DFT results

[HISS] S2Ti in I41/amd, Mn replacing Ti (Mn_Ti), sublattice concentration 1/8: calculated maximum gap around the Fermi energy = 0.290 eV, calculated energy separation between the highest filled and lowest empty states = 0.290 eV, net spin magnetic moment per cell = 3 μB, maximum local spin moment = 3.382 μB; vs experimental value: undoped S2Ti (C6, P-3m1): optical gap 0.7 eV (298 K, Ti1+xS2, x near 0)
[DFT-HSE06] RhAsP in P1, neutral H interstitial, 36-atom cell: calculated maximum gap around the Fermi energy = 0.304 eV, calculated energy separation between the highest filled and lowest empty states = 0.000 eV
[DD-r²SCANH] InO4P in I41/amd, neutral vacancy on the In sublattice (V_In), periodic cell with 36 atoms: calculated maximum gap around the Fermi energy = 2.942 eV, calculated energy separation between the highest filled and lowest empty states = 0.000 eV, net spin magnetic moment per cell = 3 μB, maximum local spin moment = 0.440 μB; vs experimental value: undoped InO4P (orthorhombic, Cmcm): band gap 4.5 eV
[mBEEF] Hf2SnS5Se in P3m1, P substituting for Se, 1 in 4 (remark: doubtful: the moment doesn't fit the electron count, so bands are partly filled on this k-mesh): calculated maximum gap around the Fermi energy = 0.493 eV, calculated energy separation between the highest filled and lowest empty states = 0.000 eV
[GW (G₀W₀@r²SCAN)] CdHgTe2 in P21/c, neutral vacancy on the Te sublattice (V_Te) (site 2 of 2), periodic cell with 32 atoms: calculated maximum gap around the Fermi energy = 1.369 eV, calculated energy separation between the highest filled and lowest empty states = 1.369 eV
[HSEsol] SrZnC2O6 in R-3: calculated maximum gap around the Fermi energy = 5.920 eV, calculated energy separation between the highest filled and lowest empty states = 5.920 eV
[DFT-HSE06] CaLa2O4 in Fd-3m, neutral Ca vacancy, 28-atom cell (remark: doubtful: the run may have ended in a false, metastable or unconverged electronic or spin state): calculated maximum gap around the Fermi energy = 4.353 eV, calculated energy separation between the highest filled and lowest empty states = 0.000 eV, maximum local spin moment = 0.350 μB
[B1WC] NaPdPS4 in Fmmm, neutral S vacancy, 28-atom cell: calculated maximum gap around the Fermi energy = 2.160 eV, calculated energy separation between the highest filled and lowest empty states = 2.160 eV
[DFT-HSE06] InN2Sc in P1: calculated maximum gap around the Fermi energy = 2.781 eV, calculated energy separation between the highest filled and lowest empty states = 2.781 eV
[DFT-r2SCAN] BaCu2O2 in I41/amd, Sc substituting for Ba, 1 in 6: calculated maximum gap around the Fermi energy = 1.186 eV, calculated energy separation between the highest filled and lowest empty states = 0.000 eV
[DFT-HSE06] MgCd5SeTe5 in Pm, P substituting for Se, 1 in 4: calculated maximum gap around the Fermi energy = 1.638 eV, calculated energy separation between the highest filled and lowest empty states = 0.000 eV
[BEEF-vdW] Al3As2InSb2 in Cm: calculated maximum gap around the Fermi energy = 0.488 eV, calculated energy separation between the highest filled and lowest empty states = 0.488 eV